Calculations on an O$_\text{S}$ center in Ga$_{2}$S$_{2}$Te (I4$_{1}$md) (1 in 16) with DFT-HSE06 yield a calculated widest gap near the Fermi level of 2.934 eV and a calculated gap between filled and empty levels of 2.934 eV. With DFT-PBEsol, we obtain for RhPS (P2$_{1}$3) a volume of 14.7 Å³/atom. With DFT-HSE06, we obtain for RuLi$_{2}$Na$_{2}$O$_{4}$ (C2/m) (remark: not the ground state) a calculated widest gap near the Fermi level of 2.265 eV, a calculated gap between filled and empty levels of 2.265 eV and a largest spin moment on one atom of 1.312 μB. With vdW-DF-C09, we obtain for an Al$_{5}$Ni$_{2}$RhRu$_{2}$(110) slab (P4mm) (4.2 Å film) a density of states within about 0.2 eV of the Fermi level of 0.827 states/eV per atom. With PBEsol+DMFT, we obtain for a Sc$_\text{Ga}$ center in D03 GaFe$_{3}$ (12.5% Sc) a largest lasting moment of a d shell in the paramagnet of 2.377 μB and a largest instantaneous moment of a d shell of 2.648 μB. Calculations on Ta substituting for Sc (site 2 of 3) in LaSc3Zn4 (P4/mmm) (1 in 12) with r2SCAN+D3(BJ) yield a substitution energy of 2.01 eV. With DFT-r2SCAN, we obtain for GeSi$_{7}$ (C2/m) a lattice constant a of 8.463 Å, a lattice constant b of 4.934 Å, a lattice constant c of 8.723 Å, a density of 2.590 g/cm³, a mean distance to the nearest neighbour of 2.453 Å and a mean distance from Ge to its 6 nearest neighbours of 2.563 Å. With DFT-HSE06, we obtain for the (10-10) surface of Y3PTe2 (P-3m1) (14.3 Å film) a work function of 3.45 eV. With DFT-PBEsol, we obtain for ScGa3Al2P6 (C222) a mean electron mass of 0.44 m_e. With v2-sregTM, we obtain for a nanosheet of Mo$_{2}$SeTe$_{3}$ (Cm) (3 layers) (remark: doubtful) an ionization energy of 5.28 eV. With r2SCAN+D3(BJ)-ATM, we obtain for a V$_\text{Ti}^{0}$ center (6-fold site) in Ti$_{3}$Si$_{2}$ (P4/mbm) (30-atom cell) a density of states within about 0.4 eV of the Fermi level of 0.754 states/eV per atom. Calculations on a ZnCaAsH(11-20) slab (R-3m) (4.1 Å film) with HISS yield a calculated smallest direct gap of 3.093 eV. Calculations on the (100) surface of Ba2CoB2O6 (C2/m) (12.5 Å film) with PBEsol+U (remark: not the ground state; doubtful: it includes the strain energy of another functional's geometry) yield a surface energy of 0.82 J/m2. Calculations on Bi$_{6}$O$_{8}$ICl (I4/mmm) with MS1 (remark: doubtful: the cells may differ in a second way, such as a distortion that only some of them made, so their differences needn't come from the stated change) yield a calculated band gap of 1.48 eV. With DFT-r2SCAN, we obtain for Pd$_{6}$Ca$_{2}$Ge$_{3}$ (P-62m) an energy of formation of -0.66 eV/atom. With DFT-PBEsol, we obtain for a Ta$_\text{i}^{0}$ center in W$_{2}$NbTa$_{3}$C$_{3}$ (P3m1) (36-atom cell) a density of states within about 0.4 eV of the Fermi level of 0.378 states/eV per atom. Calculations on AgNa$_{2}$CsO$_{2}$ (Fmmm) with DD-RSH-CAM yield a calculated band gap of 4.43 eV. With DFT-r2SCAN, we obtain for N substituting for O (site 1 of 2) in Na5NpO6 (C2/m) (1 in 18) a net spin moment of the cell of 1 μB and a largest spin moment on one atom of 0.676 μB. Calculations on Bi$_{2}$SrO$_{4}$ (C2/m) with MACE-MPA-0+D3(BJ) (machine-learned potential) yield a volume of 18.3 Å³/atom. Calculations on a Mo$_\text{Nb}$ center (6-fold site) in Dion–Jacobson layered perovskite Nb$_{3}$Sr$_{2}$CsO$_{10}$ (1 in 6) with r2SCAN+D3(BJ)-ATM yield a calculated widest gap near the Fermi level of 1.056 eV and a calculated gap between filled and empty levels of 0.000 eV. With DFT-HSE06, we obtain for a V$_\text{Ca}^{0}$ center (8-fold site) in Ag$_{3}$Ca$_{4}$Ge (R-3m) (32-atom cell) a density of states within about 0.4 eV of the Fermi level of 0.362 states/eV per atom. With BLYP, we obtain for Cu$_{2}$Zr$_{3}$Y (P4mm) a density of states within about 0.4 eV of the Fermi level of 0.874 states/eV per atom. With SG4, we obtain for a Se$_\text{Te}$ center in GaZn$_{2}$CuTe$_{4}$ (I-42m) (1 in 20) (remark: doubtful: it includes the strain energy of another functional's geometry) a substitution energy of -0.39 eV. With DFT-HSE06, we obtain for a NiPdPt$_{2}$Fe$_{2}$(010) slab (Cm) (3.8 Å film) (remark: doubtful: it includes the strain energy of another functional's geometry) a surface energy of 1.91 J/m2.